Computed values

| Crystal | System | Functional | Remark | Result |
|---|---|---|---|---|
| free-standing pristine monolayer 1H-MoSe2 | in a periodic sheet of 81 atoms | r2SCAN+rVV10 | - | net spin magnetisation 0.00 μB; radius of the widest straight channel through the sheet (to the nuclei) 1.91 Å |
| interstitial H near the interface of SiO2 on the polar faces of 4H-SiC | 1.2 Å into the amorphous SiO2 from interface 1, the Si face, (0001), of 4H-SiC against SiO2, bonded to 1 C at charge +2, bonded to 1 Si at charge -1 | HSE06 | one site in one model | M_tot (spin) for charge state -1 0.00 μB; d(H–Si), shortest bond of the H atom, q = -1 1.485 Å; IAO charge on the hydrogen atom (q = -1) -0.12 e |
| vacant Ga site with added H near the interface between amorphous SiO2 and the amorphous InGaZnO4 beneath it | 2.6 Å into the amorphous InGaZnO4 from interface 1 | HSE06 | one site in one model | M_tot (spin) for charge state +1 1 μB; d(H–O), shortest bond of the H atom, q = +1 0.975 Å; IAO charge on the hydrogen atom (q = +1) 0.39 e; highest Hirshfeld atomic spin density, on O, q = +1 0.51 μB |
| interstitial Al in a-SiOₓ with stoichiometry parameter x = 1.5 | charge 0, mean over cells | r2SCAN | the glass is a bond-switching model | total magnetization at the starting point of the migration path 1 μB; nearest-neighbour distance of Al in the initial state of migration 1.71 Å; host strain energy at the start of the migration path 9.53 eV |
| interstitial hydrogen close to the interface of m-HfO2(001) with amorphous SiO2 | 0.6 Å into the monoclinic HfO2 from interface 2, bonded to 1 O at charge +2, bonded to 1 Hf + 1 Si at charge -1 | HSE06 | one site in one model; the H stays a proton, with its electrons on the stack's own atoms | M_tot (spin) for charge state 0 1 μB; d(H–O), shortest bond of the H atom, q = 0 0.980 Å; IAO charge on the hydrogen atom (q = 0) 0.36 e; highest Hirshfeld atomic spin density, on Si, q = 0 0.61 μB |
| N vacancy near the interface of a SiO2 layer on the polar faces of GaN | 5.9 Å into the GaN from interface 2, the N face, (000-1), of GaN against SiO2, at a site bonded to 4 Ga | HSE06 | one site in one model | M_tot (spin) for charge state +3 0.00 μB; shortest distance between Ga atoms on opposite sides of the vacancy, charge state +3 3.84 Å |
| O vacancy decorated with 2 H atoms near the amorphous Al2O3/amorphous InGaZn4O7 interface | 0.4 Å into the amorphous Al2O3 from interface 2 | HSE06 | one site in one model | M_tot (spin) for charge state +2 0.00 μB |
| N-site Al substitutional in a freestanding hexagonal BN sheet | - | HSE06 | the same atoms are lower as another defect; such sites, shapes and spins missed their lab check | total spin magnetization for charge state -1 1 μB; Al–B bond length to the nearest neighbor (q = -1) 2.09 Å; Bader charge of the Al atom in charge state -1 1.12 e |